Computed values

formula	functional	remark	interface separation energy [J/m²]
Fm-3m Ca(100) on P4/nmm CaHI(001)	r2SCAN+rVV10	this method failed a lab check: work of separation	0.24
I4/mcm W5Si3(100) on P4/nmm BaHI(001)	r2SCAN+rVV10	this method failed a lab check: work of separation	0.72